the reaction 1/2 [NiCl2]2(g) + 3/4 Si2H6(g) → NiSi(s) + 1/2 SiCl4(g) + 9/4 H2(g) was studied in optB88-vdW//rev-vdW-DF2 (remark: this method missed its lab check, putting depositions too far uphill), where its reaction energy without zero-point or thermal corrections equals -3.51 eV, its ΔG at 200 °C with each gas at 1 bar equals -4.03 eV, its ΔG at 300 °C with each gas at 1 bar equals -4.12 eV and its ΔG at 400 °C with each gas at 1 bar equals -4.22 eV.

Within PBEsol on r2SCAN+rVV10 geometries, Sr2TiO4 in the Ruddlesden-Popper structure ((001) film clamped to the lattice of SrRuO3, space group I4/mmm, the ideal Ruddlesden-Popper cell's axes a ≤ b) (remark: not checked against measurements) is found to have a mean Born dynamical charge of oxygen in the a direction of -2.92 e, a mean Born charge of oxygen in the b direction of -2.92 e and a mean Z*_cc(O) of -2.67 e.

The reaction Si-C + H2O → Si-OH + H-C of one molecule with one Si-C bond in amorphous Si40C44H60 (SiC:H, [H] = 42 at.%) (at one 1.88 Å bond picked as typical, with the attacked Si bonded to 4 C, and the leaving C to 2 H and 2 Si at angles of 107°, 108° and 111° to the bond, in the product) was studied in r2SCAN+rVV10 (remark: the glass is a bond-switching model), where its distance between the attacked Si and the leaving C equals 3.22 Å, its d(Si–O) between the attacked atom and the O from the molecule equals 1.67 Å, its O(molecule)–H(transferred) distance equals 2.45 Å and its separation between the departing carbon and the hydrogen being transferred equals 1.08 Å.

c-CCCHCH(O)CHCH/Mo(110) was studied in rev-vdW-DF2 (remark: this method missed its lab check; some starts fell apart, so it may be short-lived), where its formation energy relative to H2O(g), CH4(g) and H2(g) equals 4.78 eV.

Within HSE06 on r2SCAN geometries, an O atom (bonded to 2 Ga and 1 Zn; to 1 In, 2 Ga and 1 Zn without the defect; 3.05 Å from the defect) at interstitial H (charge -1; as a hydroxyl; nearest metals Ga at 2.6 Å, In at 2.7 Å, In at 2.8 Å, In at 2.9 Å and Zn at 2.9 Å) in In-Ga-Zn oxide (amorphous, 1:4:1 metal atomic ratio) (remark: such values missed their lab check; a learned potential made the glass; metals trap two of the electrons, and in HSE06 such forms are almost never as stable as charge +1; includes a lasting rearrangement of the glass) is found to have an electric quadrupole coupling constant C_Q of the O-17 nucleus of 4.39 MHz.

A Cl atom (in Cl3Ta; bonded to Ta, and to Si of the surface) of reacted TaCl5 (split into Cl3Ta (on Co and Si), Cl (on Si) and Cl (on Co and Si)) on CoSi2(111) (bare, Si-Co-Si termination) (surface coverage 0.91 nm⁻²) was studied in r2SCAN on r2SCAN+rVV10 geometries (remark: other products may be lower), where its ground-state q_Bader(Cl) equals -0.69 e, its QTAIM charge of Cl in the presence of the core hole, including the hole's charge equals -0.08 e and its ΔN_Bader of the adsorbate (core-hole state minus ground state, overestimates charge transfer) equals 0.59.

A Zn atom (bonded to 4 O; 3.67 Å from the defect) at interstitial H (charge -1; as H on metal; nearest metals In at 1.9 Å, In at 2.0 Å, In at 2.2 Å, Zn at 2.9 Å and In at 3.5 Å) in In-Ga-Zn oxide (amorphous, 5:1:6 metal atomic ratio) was studied in r2SCAN meta-GGA (remark: such values missed their lab check; a learned potential made the glass; usually not the lowest form at this charge; includes a lasting rearrangement of the glass), where its ⁶⁷Zn quadrupole coupling constant (C_Q) equals 14.8 MHz and its EFG asymmetry parameter η equals 0.89.

Within optB88-vdW//rev-vdW-DF2, surface decomposition of (CH3)3CN* to CH3C(CH2)(CH3)N* + H* on the Si termination of TaSi2(10-12) (remark: not checked against measurements) is found to have a Δ_rE for separately adsorbed species of -0.32 eV.

hydrolytic Si–N scission by liquid H2O in a Si(NH2)F2-NH2 cluster representing silicon nitride (3 additional explicit water molecules, pure water, associative mechanism) was studied in PBE0-D3(BJ)/SMD//B3LYP-D4 (remark: this method missed its lab check; the change with temperature is unreliable; ωB97M-V's Si-N barriers are far below those from measured etch rates), where its per-bond log10 TST rate (rate in s⁻¹) in water alone at T = 80 °C equals 6.3 and its per-bond log10 TST rate (rate in s⁻¹) in water alone at T = 160 °C equals 5.8.

The reaction Ru(tmm)(CO)3 → Ru(tmm)(CO)2* + CO (Ru(tmm)(CO)3 = tricarbonyl(trimethylenemethane)ruthenium) at a full inhibitor layer of benzenethiol (bound by PhSH + NH2* → C6H5S* + NH3; 3.4 per nm²) on amorphous Si3N4 with 4.3 NH2 and 4.3 NH per nm² (1.16 nm² cell) was studied in optB88-vdW//r2SCAN+rVV10 (remark: not checked against measurements; its edge-sharing tetrahedra may be unusually reactive; one patch of a glass that a learned potential made; the slab has a lower form), where its reaction energy before product desorption, relative to the separated reactants equals 2.23 eV and its ΔE_rxn (separated reactants → separated products) equals 2.43 eV.

Within r2SCAN-D4/SMD//B3LYP-D4, the reaction of H3O⁺(aq) with the GaN model cluster Ga(OH)2(H2O)-NH2 that hydrolyzes the Ga–N bond (explicit solvation by 3 extra waters, 1 molar etchant, hydrolytic mechanism) (remark: this method missed its lab check; includes the metal's uptake of water; the metal may hold too few waters) is found to have a ΔG_RC relative to isolated reactants (T = 25 °C) of -6.2 kJ/mol, a Gibbs energy of the transition state relative to the separated reactants (Ga-N breaks and H transfer, 25 °C) of 34.4 kJ/mol and a ΔG_PC relative to isolated reactants (T = 25 °C) of -13.8 kJ/mol.

Within optB88-vdW//rev-vdW-DF2, TiP [P63/mmc] (remark: not checked against measurements) is found to have a formation enthalpy (from solid Ti and black phosphorus) of -1.2 eV/atom.

Within r2SCAN ΔSCF, an O atom (neighbours Zn at 1.92 Å (which has 4 O), Zn at 1.96 Å (4 O), In at 2.27 Å (5 O), In at 2.27 Å (6 O); 2.49 Å from the defect) at an O vacancy (charge +2; the missing O was bonded to 2 In and 1 Zn; nearest metals In at 2.2 Å, Zn at 2.5 Å, Ga at 2.9 Å, In at 3.4 Å and Zn at 3.5 Å) in amorphous InGaZnO4 (cooled at 3 K/ps) (remark: not checked against measurements; a learned potential made the glass; without the cell's charged background, about 0.2 eV higher per unit of positive charge) is found to have an O 1s XPS binding energy shift vs. the mean over O atoms in the defect-free film of 0.37 eV.

Within ωB97X-D3(BJ), gaseous tfac⁺ (singlet, rearranged, cation of: the neutral radical of the trifluoroacetylacetonato ligand) is found to have a zero point energy (ZPE) of 2.396 eV.

Within one-shot HSE06 on r2SCAN+rVV10 orbitals and geometries, a freestanding anatase-phase (I41/amd) TiO2 nanosheet with (100) faces and 12 cation layers (adsorbate-free) (remark: not checked against measurements) is found to have a surface energy per unit area (mean of both faces) of 0.7 J m⁻².

the gas-phase reaction CH3N(CH3)CH2CHNCH3 → HN(CH3)2 + CH2CHNCH2 was studied in transition-state theory on PBE0-D3(BJ) with Lindemann falloff (remark: the same calculation in ωB97M-V missed its lab check on main-group rates), where its log10(k_uni/s⁻¹) at 300 °C, 100 Pa N2 buffer gas equals -14.6.

Mg2Ir5B2As [P4/mbm] (r2SCAN structure) was studied in DFT (PBEsol), where its ρλ along the a axis at constant λ equals 29.6 ×10⁻¹⁶ Ω m², its ρ₀λ product along c (constant mean free path approximation) equals 9.05 ×10⁻¹⁶ Ω m² and its resistivity-mean free path product ρλ in the constant-λ approximation (from the orientationally averaged conductivity) equals 16.9 ×10⁻¹⁶ Ω m².

Within DFT-LDA, Sc-substituted m-phase Hf0.5Zr0.5O2 (P21/c) with a Sc cation fraction of 6.25% and a compensating O-vacancy fraction of 1.56% (epitaxially strained to the (001) plane of the polar phase at -2% biaxial strain, in its own lowest-energy orientation, single Hf15Zr15Sc2O63 SQS) (remark: not checked against measurements) is found to have a shortest pseudocubic lattice parameter of 4.896 Å, an intermediate axis length of the pseudocubic unit cell of 5.083 Å and a longest edge of the pseudocubic cell of 5.312 Å.

Within ωB97M-V//ωB97X-D3(BJ), the homogeneous gas-phase protolytic reaction between BCl3 and NH3 producing BCl2NH2 and HCl is found to have an Eckart tunnelling factor κ at 100 °C for the highest TS of 1.9, an Eckart tunnelling factor κ at 200 °C for the highest TS of 1.5, an Eckart tunnelling factor κ at 300 °C for the highest TS of 1.3 and an Eckart tunnelling factor κ at 400 °C for the highest TS of 1.2.

A metal with a share of the trapped electrons at an O vacancy (charge 0) in In-Ga-Zn oxide (amorphous, 3:1:2 metal atomic ratio) was studied in HSE06 on r2SCAN geometries (remark: such values missed their lab check; a learned potential made the glass; some sites include a lasting rearrangement of the glass), where its mean absolute ⁷¹Ga NQCC (C_Q) across 5 sites where that atom is Ga equals 14.0 MHz, its lowest gallium-71 quadrupolar coupling magnitude C_Q across 5 sites where the atom is gallium equals 9.9 MHz, its highest gallium-71 quadrupolar coupling magnitude C_Q across 5 sites where the atom is gallium equals 21.2 MHz and its 1σ scatter in the magnitude of C_Q(⁷¹Ga) over 5 sites occupied by Ga equals 4.6 MHz.

the process e⁻ + Bi(NH2) → Bi⁻ + NH2 (DEA, gas phase) was studied in r2SCAN-D4//ωB97X-D3(BJ) (remark: not checked against measurements), where its 0 K thermochemical limit for the reaction equals 0.84 eV.

Within RPBE//rev-vdW-DF2, the reaction CC(O)CHC(C)O* → CHC(C)O* + CCO* on Rh(211) precovered with 5.6 O per nm² (1.07 nm² cell) (remark: not checked against measurements; the layer rearranges into a higher form than its reference, and a lower one may exist; the search may have missed a lower arrangement of the layer) is found to have a Δ_rE for separately adsorbed species of -0.38 eV.

Within r2SCAN-D4//ωB97X-D3(BJ), gas-phase negative ion formation via e⁻ + AsOCl → AsO⁻ + Cl (remark: not checked against measurements) is found to have a 0 K thermochemical limit for the reaction of 2.07 eV.

Within HSE06 hybrid DFT, S migration by the vacancy mechanism in monoclinic HfO2 [P21/c] (path: the lowest for long-range travel within one plane, on O's site, paired with a vacancy of O, charge +2) (remark: a rival form or path lies close; not checked against measurements) is found to have a lowest eigenvalue of the saddle-point elastic dipole tensor relative to the orientation-averaged ground state (positive for lattice expansion) of 0.8 eV, a middle principal value of the elastic dipole difference between the transition state and the orientational average of the ground state, positive for expansion of 7.3 eV and a highest principal value of the activation elastic dipole tensor (saddle point minus orientation-averaged ground state, positive for expansion) of 12.0 eV.